First-principles data

splitting of surface-bound MoO(acac) into MoO* and acac* at Mo(321), acac: acetylacetonate by RPBE//rev-vdW-DF2 (remark: the barrier may be far too high, as the path may not begin at the reactant's lowest pose; no saddle, as the path falls straight to the products) → top of the proposed energy profile, referenced to the adsorbed reactant 1.25 eV
wz-AlN with a cation-site Sc concentration of 27.1%, (0001) thin film, -1% epitaxial strain, one Al35Sc13N48 SQS supercell, lowest unconstrained path found for ferroelectric switching of 48 f.u. by r2SCAN+rVV10 → average volume per cation in the transition-state structure 22.63 Å3, c/a ratio at the transition state 1.601, computed bandgap energy (at the transition state) 3.46 eV
Si(100)-(2×1) with a monolayer of hydrogen (one H on every dimerized Si), reaction Si-H* + SiH3(NSi2H6) → Si-NSi2H6* + SiH4 (ligand's swap with surface hydrogen), lateral cell size 1.18 nm² by HSE06-D3(BJ)//r2SCAN+rVV10 with a ωB97M-V cluster correction (remark: not checked against measurements; the saddle covers only part of the step) → activation energy E_a measured from the adsorbed state 1.69 eV, energy of the transition state with respect to the infinitely separated reactants 1.09 eV, back-reaction barrier from the surface-bound products 1.61 eV, overall ΔE‡ including the desorption step (greatest rise from any state to any that follows it) 1.69 eV
a-InGaZnO4 with a surface OH coverage of 6.9 per nm², reaction OH* + aniline → NHPh* + H2O, 1.16 nm² surface unit cell, gas-phase pressure of 10 Pa by transition-state theory on rev-vdW-DF2//r2SCAN+rVV10 (remark: this method missed its lab check on sticking probabilities; one patch of a glass that a learned potential made; other bonds change too; the slab has a lower form) → log10(net TOF / s⁻¹) at 150 °C, without competing reactions -1.3, log10(net TOF / s⁻¹) at 250 °C, without competing reactions -0.5, log10(net TOF / s⁻¹) at 350 °C, without competing reactions 0.0, log10(net TOF / s⁻¹) at 450 °C, without competing reactions 0.3